tetragonal CoCuSi$_2$Y (space group I$\bar{4}$m2, No. 119) | r²SCAN | elastic tensor component C$_{11}$ 230 GPa | elastic tensor component C$_{12}$ 64.2 GPa | elastic tensor component C$_{13}$ 87.4 GPa | elastic tensor component C$_{33}$ 237 GPa | elastic tensor component C$_{44}$ 104 GPa | elastic tensor component C$_{66}$ 89.5 GPa
monoclinic HfMg$_3$N$_6$Zr$_2$ (space group C2/m, No. 12) | r²SCAN | elastic tensor component C$_{46}$ 41.0 GPa
triclinic O$_7$P$_2$Zn$_2$ (space group P$\bar{1}$, No. 2) | r²SCAN | elastic tensor component C$_{11}$ 171 GPa | elastic tensor component C$_{12}$ 122 GPa | elastic tensor component C$_{13}$ 59.9 GPa | elastic tensor component C$_{22}$ 226 GPa | elastic tensor component C$_{23}$ 104 GPa | elastic tensor component C$_{33}$ 120 GPa
tetragonal CuInSe$_4$Sn (space group I$\bar{4}$, No. 82) | r²SCAN+rVV10 | elastic tensor component C$_{11}$ 50.9 GPa | elastic tensor component C$_{12}$ 25.7 GPa | elastic tensor component C$_{13}$ 30.9 GPa | elastic tensor component C$_{33}$ 54.6 GPa | elastic tensor component C$_{44}$ 27.9 GPa | elastic tensor component C$_{66}$ 25.8 GPa
monoclinic Au$_4$Ba$_4$Sr (space group C2/m, No. 12) | r²SCAN | elastic tensor component C$_{11}$ 32.0 GPa | elastic tensor component C$_{12}$ 18.1 GPa | elastic tensor component C$_{13}$ 17.5 GPa | elastic tensor component C$_{22}$ 37.3 GPa | elastic tensor component C$_{23}$ 14.6 GPa | elastic tensor component C$_{33}$ 40.2 GPa
monoclinic Ga$_3$SiY (space group C2/m, No. 12) | r²SCAN | elastic tensor component C$_{44}$ 37.0 GPa | elastic tensor component C$_{55}$ 51.9 GPa | elastic tensor component C$_{66}$ 38.1 GPa | elastic tensor component C$_{15}$ -12.5 GPa | elastic tensor component C$_{25}$ 8.2 GPa | elastic tensor component C$_{35}$ -24.8 GPa
monoclinic GaIr$_2$Sn$_3$Sr$_2$ (space group Cm, No. 8) | r²SCAN | elastic tensor component C$_{11}$ 78.3 GPa | elastic tensor component C$_{12}$ 43.2 GPa | elastic tensor component C$_{13}$ 39.5 GPa | elastic tensor component C$_{22}$ 141 GPa | elastic tensor component C$_{23}$ 75.2 GPa | elastic tensor component C$_{33}$ 112 GPa
tetragonal Ag$_2$AlGeS$_4$ (space group I$\bar{4}$, No. 82) | r²SCAN | elastic tensor component C$_{16}$ -5.5 GPa
Na2Ca2(CO3)3 (space group Amm2) | r²SCAN | elastic tensor component C$_{11}$ 158 GPa | elastic tensor component C$_{12}$ 36.4 GPa | elastic tensor component C$_{13}$ 40.5 GPa | elastic tensor component C$_{22}$ 144 GPa | elastic tensor component C$_{23}$ 42.1 GPa | elastic tensor component C$_{33}$ 89.5 GPa
monoclinic C$_5$H$_4$NBr$_3$ (space group C2/m, No. 12) | r²SCAN+rVV10 | elastic tensor component C$_{44}$ 0.2 GPa | elastic tensor component C$_{55}$ 4.7 GPa | elastic tensor component C$_{66}$ 1.5 GPa | elastic tensor component C$_{15}$ 6.2 GPa | elastic tensor component C$_{25}$ 0.9 GPa | elastic tensor component C$_{35}$ -1.0 GPa
orthorhombic CPRu$_2$Tb (space group Cmcm, No. 63) | r²SCAN | elastic tensor component C$_{11}$ 279 GPa | elastic tensor component C$_{12}$ 154 GPa | elastic tensor component C$_{13}$ 134 GPa | elastic tensor component C$_{22}$ 383 GPa | elastic tensor component C$_{23}$ 135 GPa | elastic tensor component C$_{33}$ 357 GPa
tetragonal GeMnNO (space group P4/nmm, No. 129) | r²SCAN+rVV10 | elastic tensor component C$_{11}$ 176 GPa | elastic tensor component C$_{12}$ 134 GPa | elastic tensor component C$_{13}$ 12.1 GPa | elastic tensor component C$_{33}$ 36.2 GPa | elastic tensor component C$_{44}$ 8.7 GPa | elastic tensor component C$_{66}$ 131 GPa
tetragonal Cu$_3$Ga$_4$Se$_8$ (space group P$\bar{4}$, No. 81) | r²SCAN | elastic tensor component C$_{11}$ 75.2 GPa | elastic tensor component C$_{12}$ 42.8 GPa | elastic tensor component C$_{13}$ 46.5 GPa | elastic tensor component C$_{33}$ 78.5 GPa | elastic tensor component C$_{44}$ 34.7 GPa | elastic tensor component C$_{66}$ 35.2 GPa
orthorhombic AsCdPSn (space group I2$_1$2$_1$2$_1$, No. 24) | r²SCAN+rVV10 | elastic tensor component C$_{11}$ 84.1 GPa | elastic tensor component C$_{12}$ 50.1 GPa | elastic tensor component C$_{13}$ 50.4 GPa | elastic tensor component C$_{22}$ 88.7 GPa | elastic tensor component C$_{23}$ 51.1 GPa | elastic tensor component C$_{33}$ 84.9 GPa
orthorhombic InSe$_2$Y$_3$ (space group Immm, No. 71) | r²SCAN+rVV10 | elastic tensor component C$_{11}$ 119 GPa | elastic tensor component C$_{12}$ 17.5 GPa | elastic tensor component C$_{13}$ 73.9 GPa | elastic tensor component C$_{22}$ 170 GPa | elastic tensor component C$_{23}$ 19.2 GPa | elastic tensor component C$_{33}$ 128 GPa
tetragonal MgRu$_4$Sn$_3$ (space group I4/mmm, No. 139) | r²SCAN | elastic tensor component C$_{11}$ 325 GPa | elastic tensor component C$_{12}$ 117 GPa | elastic tensor component C$_{13}$ 114 GPa | elastic tensor component C$_{33}$ 315 GPa | elastic tensor component C$_{44}$ 99.9 GPa | elastic tensor component C$_{66}$ 101 GPa
hexagonal Hf$_2$TiZn$_6$ (space group P6/mmm, No. 191) | r²SCAN | elastic tensor component C$_{11}$ 234 GPa | elastic tensor component C$_{12}$ 58.3 GPa | elastic tensor component C$_{13}$ 77.4 GPa | elastic tensor component C$_{33}$ 171 GPa | elastic tensor component C$_{44}$ 80.7 GPa
rhombohedral CMo$_2$ (space group R$\bar{3}$m, No. 166) | r²SCAN | elastic tensor component C$_{11}$ 473 GPa | elastic tensor component C$_{12}$ 168 GPa | elastic tensor component C$_{13}$ 199 GPa | elastic tensor component C$_{33}$ 516 GPa | elastic tensor component C$_{44}$ 78.3 GPa | elastic tensor component C$_{14}$ -10.0 GPa
Y2NiSn2 (space group C2/m) | r²SCAN | elastic tensor component C$_{46}$ -4.9 GPa
hexagonal As$_3$Rh$_6$ScSi (space group P$\bar{6}$m2, No. 187) | r²SCAN | elastic tensor component C$_{11}$ 322 GPa | elastic tensor component C$_{12}$ 150 GPa | elastic tensor component C$_{13}$ 162 GPa | elastic tensor component C$_{33}$ 279 GPa | elastic tensor component C$_{44}$ 58.8 GPa
Al10Si2O19 (space group Pm) | r²SCAN | elastic tensor component C$_{44}$ 87.3 GPa | elastic tensor component C$_{55}$ 70.1 GPa | elastic tensor component C$_{66}$ 69.5 GPa | elastic tensor component C$_{15}$ 6.3 GPa | elastic tensor component C$_{25}$ -3.6 GPa | elastic tensor component C$_{35}$ 9.0 GPa
FeMo2O8(O2) (space group P-1) | r²SCAN+rVV10 | elastic tensor component C$_{11}$ 23.5 GPa | elastic tensor component C$_{12}$ 18.5 GPa | elastic tensor component C$_{13}$ 20.5 GPa | elastic tensor component C$_{22}$ 85.5 GPa | elastic tensor component C$_{23}$ 33.9 GPa | elastic tensor component C$_{33}$ 105 GPa
monoclinic Ag$_4$Rb$_2$S$_3$ (space group C2/m, No. 12) | r²SCAN | elastic tensor component C$_{11}$ 50.3 GPa | elastic tensor component C$_{12}$ 26.7 GPa | elastic tensor component C$_{13}$ 25.4 GPa | elastic tensor component C$_{22}$ 70.1 GPa | elastic tensor component C$_{23}$ 23.3 GPa | elastic tensor component C$_{33}$ 57.9 GPa
triclinic BaLaNbO$_6$Zn (space group P1, No. 1) | r²SCAN | elastic tensor component C$_{11}$ 260 GPa | elastic tensor component C$_{12}$ 114 GPa | elastic tensor component C$_{13}$ 95.4 GPa | elastic tensor component C$_{22}$ 229 GPa | elastic tensor component C$_{23}$ 93.5 GPa | elastic tensor component C$_{33}$ 237 GPa